compound  space group  method  remark  total energy with respect to the P-31c-ordered phase [meV/atom]
LiCaAlF6  P-31m  WC  doubtful: it includes the strain energy of another functional's geometry  322.6